Ca6SnPbNF in F-43m by HSE06 → maximum phonon frequency at Γ (simulation cell) 425.7 1/cm, energy of mixing ΔE$_{mix}$ (reference states: Ca$_6$Pb$_2$NF and Ca$_6$Sn$_2$NF, both in space group Fm-3m) 0.273 meV/atom